Computed values

tetragonal Ti₃RuZn₂ [No. 123] / DFT-PBEsol / density of states within about 0.4 eV of the Fermi level 0.616 states/eV per atom